Simulation summary

Compound & Case & Functional & Remark & Highest temperature of the ALD window, scanned from 50 to 400 °C [°C] \\
\hline
thermal ALD of Ir on Ir(100) using Ir(C2H4)2(acac) and NH3 & doses: 10 Pa for 2 s then 100 Pa for 10 s, with 5 s purges, acac: acetylacetonate & a mean-field microkinetic model on optB88-vdW//rev-vdW-DF2 (worse than guessing on published processes) & this model missed its lab check; the precursor already loosens a ligand as it lands; the model has no sink for the precursor's carbon, so any that stays limits growth; no sign that the precursor is stable; saturation is unsure, as dense layers rebuild the surface & 400 \\